{"formula": "tetragonal Pb2ZrSnO6", "sg": "P4/mmm", "xc": "DFT-PBE", "remark": "doubtful", "directionally averaged hole effective mass (harmonic mean) [m_e]": 1.753}
{"formula": "monoclinic Cd3ZnSe4", "sg": "Pm", "case": "+2.4% uniaxial deformation along [100]", "xc": "DFT-r2SCAN", "directionally averaged hole effective mass (harmonic mean) [m_e]": 0.286, "strain energy [meV atom⁻¹]": 3.217, "σ_uniaxial (tensile > 0) [GPa]": 1.686}
{"formula": "rhombohedral YScO3", "sg": "R-3c", "xc": "DFT-r2SCAN", "directionally averaged hole effective mass (harmonic mean) [m_e]": 0.804}
{"formula": "tetragonal LuNbO4", "sg": "P-4m2", "case": "at 16 gigapascals", "xc": "DFT-r2SCAN", "remark": "doubtful", "directionally averaged hole effective mass (harmonic mean) [m_e]": 1.440}
{"formula": "hexagonal InGaS2", "sg": "P63mc", "xc": "r2SCAN+rVV10", "directionally averaged hole effective mass (harmonic mean) [m_e]": 0.394, "arithmetic mean of the Voigt and Reuss shear moduli [GPa]": 19.64, "E_VRH [GPa]": 49.21, "c11 [GPa]": 97.68, "c12 [GPa]": 29.86}
{"formula": "orthorhombic MoCr2Si6", "sg": "C222", "case": "-0.5% (001) biaxial strain", "xc": "DFT-PBE", "remark": "doubtful: the gap is so narrow that the bands may be inverted", "directionally averaged hole effective mass (harmonic mean) [m_e]": 0.740}
{"formula": "HgGaSeTe", "sg": "C2", "xc": "AM05", "directionally averaged hole effective mass (harmonic mean) [m_e]": 0.599}
{"formula": "hexagonal WO3", "sg": "P6/mmm", "case": "-0.5% uniaxial deformation along [11-20]", "xc": "DFT-PBE", "remark": "doubtful", "directionally averaged hole effective mass (harmonic mean) [m_e]": 1.928}
{"formula": "orthorhombic SnGe3O8", "sg": "Immm", "xc": "LAK", "directionally averaged hole effective mass (harmonic mean) [m_e]": 1.366}
{"formula": "PbFCl-type ZrOS", "case": "+0.75% (001) biaxial strain", "xc": "DFT (LDA)", "directionally averaged hole effective mass (harmonic mean) [m_e]": 0.434, "strain energy [meV atom⁻¹]": 1.690, "mean in-plane normal stress in the tension-positive convention [GPa]": 2.685}
{"formula": "monoclinic AlTaO4", "sg": "C2/m", "case": "-1% uniaxial deformation along [010]", "xc": "DFT-PBE", "directionally averaged hole effective mass (harmonic mean) [m_e]": 2.801, "strain energy [meV atom⁻¹]": 1.143, "σ_uniaxial (tensile > 0) [GPa]": -2.830}
{"formula": "orthorhombic BiScO3", "sg": "Pnma", "xc": "DFT-PBEsol", "remark": "doubtful", "directionally averaged hole effective mass (harmonic mean) [m_e]": 1.035}
{"formula": "monoclinic Na2Zn2O3", "sg": "P21/c", "case": "-1.2% (100) biaxial strain", "xc": "DFT-PBEsol", "directionally averaged hole effective mass (harmonic mean) [m_e]": 0.650, "strain energy [meV atom⁻¹]": 1.818, "mean in-plane normal stress in the tension-positive convention [GPa]": -1.432}
{"formula": "rhombohedral Zn2InSc3O8", "sg": "R-3m", "xc": "DFT (LDA)", "remark": "doubtful", "directionally averaged hole effective mass (harmonic mean) [m_e]": 0.939}
{"formula": "monoclinic Y2Ga3Al3N8", "sg": "Pm", "case": "constrained to the In2Ga3Al3N8 lattice", "xc": "DFT-PBEsol", "directionally averaged hole effective mass (harmonic mean) [m_e]": 0.743}
{"formula": "orthorhombic Ba3SrZr2O8", "sg": "Amm2", "case": "+3% uniaxial deformation along [001]", "xc": "DFT-r2SCAN", "remark": "doubtful", "directionally averaged hole effective mass (harmonic mean) [m_e]": 1.617, "strain energy [meV atom⁻¹]": 6.952}
{"formula": "InScZnO4", "sg": "R3m", "xc": "RPBE", "directionally averaged hole effective mass (harmonic mean) [m_e]": 2.054}
{"formula": "Ba3ZrTi2O9", "sg": "Pmm2", "case": "+1.2% biaxial strain in the (001) plane", "xc": "DFT-r2SCAN", "remark": "doubtful", "directionally averaged hole effective mass (harmonic mean) [m_e]": 1.340}
{"formula": "HfZrO4", "sg": "R-3m", "case": "at 1.5 GPa", "xc": "DFT-PBEsol", "directionally averaged hole effective mass (harmonic mean) [m_e]": 0.703}
{"formula": "trigonal InAl2As3", "sg": "P3m1", "xc": "DFT (LDA)", "directionally averaged hole effective mass (harmonic mean) [m_e]": 0.164}
{"formula": "SnO2", "sg": "I41/amd", "case": "on the lattice of TiO2", "xc": "DFT-r2SCAN", "directionally averaged hole effective mass (harmonic mean) [m_e]": 2.968}
{"formula": "melilite-type Sr2MgGe2O7", "case": "uniaxially strained by +1% along [001], zero transverse strain", "xc": "DFT-PBE", "remark": "doubtful", "directionally averaged hole effective mass (harmonic mean) [m_e]": 5.682}
{"formula": "orthorhombic CsLaSeTe", "sg": "Pmm2", "xc": "DFT-PBE", "remark": "doubtful", "directionally averaged hole effective mass (harmonic mean) [m_e]": 1.034}
{"formula": "rhombohedral CdZnSn2O6", "sg": "R3", "xc": "DFT-PBE", "directionally averaged hole effective mass (harmonic mean) [m_e]": 2.658}